| formula | space group | case | method | thermodynamic critical field H_c at 0 K [mT] |
|---|---|---|---|---|
| Ag2LaSb2 | Cmcm, no. 63 | - | derived from Eliashberg theory (on r2SCAN's linear response, with PBEsol's spin-orbit correction) | 5 |
| NbTa3B | Cmcm, no. 63 | spin-orbit: if heavy | derived from Eliashberg theory (on r2SCAN's linear response, with PBEsol's spin-orbit correction) | 61 |